{"compound": "chromium heminitride (Cr2N)", "space_group": "P-31m", "method": "DFT (r2SCAN)", "mean on-site force constant Φ_ii of Cr [N/m]": 222, "mean on-site force constant Φ_ii of N [N/m]": 236}
{"compound": "SrCrTeO6", "space_group": "P-31c", "method": "DFT (r2SCAN)", "mean on-site force constant Φ_ii of Sr [N/m]": 94, "mean on-site force constant Φ_ii of Cr [N/m]": 441, "mean on-site force constant Φ_ii of Te [N/m]": 719, "mean on-site force constant Φ_ii of O [N/m]": 234}
{"compound": "cuprous aluminum tetrabromide (CuAlBr4)", "space_group": "P-42c", "method": "r²SCAN+rVV10 and r²SCAN", "remark": "signs depend on the cell's orientation", "piezoelectric modulus e14 [C/m2]": 0.09, "piezoelectric modulus e36 [C/m2]": 0.10}
{"compound": "GdBi2O4I", "space_group": "P4/mmm", "method": "DFT (r2SCAN)", "mean on-site force constant Φ_ii of Gd [N/m]": 178, "mean on-site force constant Φ_ii of Bi [N/m]": 195, "mean on-site force constant Φ_ii of O [N/m]": 142, "mean on-site force constant Φ_ii of I [N/m]": 41}
{"compound": "Sr4Cu2O7", "space_group": "P21/c", "system": "absolute temperature 600 K", "method": "DFT (r2SCAN)", "phonon frequency below which 50% of the heat is carried for a grain size of 100 nm [cm⁻¹]": 67, "phonon frequency below which 90% of the heat is carried for a grain size of 100 nm [cm⁻¹]": 199}
{"compound": "ordered CdTe0.25Se0.75", "space_group": "R3m", "system": "free carriers (electrons)", "method": "r²SCAN + SOC", "remark": "The undoped crystal's own electrons and holes change the coefficient by 10 μV/K or more up to 10¹⁸ per cm³ at 600 K and up to 10¹⁹ at 900 K, and the second set's often at heavier doping and lower temperature too. Those values hang on the gap, and on giving electrons and holes the same relaxation time. r2SCAN usually makes a gap too narrow. HSE06 gives these bands a gap of 0.63 eV", "Seebeck coefficient at 900 K and a carrier concentration of 1e+18 cm⁻³ [μV/K]": -154, "Seebeck coefficient at 900 K and a carrier concentration of 1e+19 cm⁻³ [μV/K]": -158}
{"compound": "Ag2BeSiTe4", "space_group": "I-4", "method": "r²SCAN + SOC", "intrinsic S_aa(600 K) [μV/K]": -157, "intrinsic S_aa(900 K) [μV/K]": -52, "thermoelectric power of the undoped crystal parallel to the c axis at 600 K [μV/K]": 77, "thermoelectric power of the undoped crystal parallel to the c axis at 900 K [μV/K]": 101}
{"compound": "Lu2MnS4 thiospinel", "system": "absolute temperature 600 K", "method": "DFT (r2SCAN)", "third-order anharmonic force in classically sampled thermal configurations as a percent of the harmonic force": 27, "percentage of the inverse lifetime of heat-carrying phonons due to four-phonon collisions": 14, "off-diagonal contribution to lattice thermal conductivity in percent": 6}
{"compound": "Sr2PbZrO6", "space_group": "P21/c", "method": "DFT (r2SCAN)", "rms atomic displacement of strontium per Cartesian direction at 0 K [angstrom]": 0.041, "rms atomic displacement of lead per Cartesian direction at 0 K [angstrom]": 0.027, "rms atomic displacement of zirconium per Cartesian direction at 0 K [angstrom]": 0.032, "rms atomic displacement of oxygen per Cartesian direction at 0 K [angstrom]": 0.061}
{"compound": "D022 TaNi3", "method": "DFT (r2SCAN)", "ħω_ph at 50% of cumulative ρ(77 K) [meV]": 18}
{"compound": "MgAl2TeO6", "space_group": "C2/c", "method": "DFT (r2SCAN)", "Frohlich constant for electrons": 3.15, "stabilisation energy of the electron polaron [meV]": 239, "electron polaron mass [mₑ]": 2.8, "dimensionless Fröhlich hole–phonon coupling constant": 4.66, "hole polaron stabilization energy [meV]": 361, "average energy of the polar longitudinal-optic modes [meV]": 73}
{"compound": "La2Mo3O12", "space_group": "C2/c", "system": "at 600 K", "method": "DFT (r2SCAN)", "third-order anharmonic force in classically sampled thermal configurations as a percent of the harmonic force": 20, "percentage of the inverse lifetime of heat-carrying phonons due to four-phonon collisions": 22, "off-diagonal contribution to lattice thermal conductivity in percent": 56}